Computed values

At the GGA-PBEsol level, CdTe shows a ne − no of 0.000.